Simulation summary

crystal  symmetry  system  method  calculated E_gap [eV]
Zr2TiN(100) surface  Immm, #71  film 6.6 angstroms in thickness  r²SCAN+SOC  0.00